First-principles data

Na5LiO6 in #155
functional: MACE-MPA-0 (machine-learned potential)
remark: doubtful: the cell and its end members may not have kept one structure
energy of mixing from LiO and NaO in the P-6m2 structure: 59.16 meV/atom

NaLiO2 in #187
functional: r²SCAN
remark: doubtful: the cell and its end members may not have kept one structure
energy of mixing from LiO and NaO in the P-6m2 structure: 181.1 meV/atom